First-principles data

compound & space group & functional & remark & energy of mixing from In2GaSb3 and In2GaP3 in the C2/m structure [meV/atom] \\
\hline
Ga$_{2}$In$_{4}$SbP$_{5}$ & C2/m & LDA & doubtful: it includes the strain energy of another functional's geometry & 9.892 \\